We ran r²SCAN on the Mn_{Cu} defect in L12 AuCu₃ (space group Pm3̄m) (sublattice concentration 1/24) and found that its DOS near EF (about ±0.4 eV) is 0.301 states/eV per atom, its spin polarization around the Fermi energy is -5.12 %, its net spin magnetic moment per cell is 4.394 μB and its largest atomic spin magnetic moment is 4.174 μB.

We ran rVV10 on a 2D form of NpOI (space group P4/nmm) (1L) (remark: doubtful) and found that its DOS near EF (about ±0.2 eV) is 1.280 states/eV per atom and its spin polarization around the Fermi energy is 100 %.